Calculated properties

- Nb$_5$Se$_4$ (I4/m): r²SCAN bulk modulus 122 GPa
- Sr3MgTa2O9 (P-3m1): r²SCAN bulk modulus 155 GPa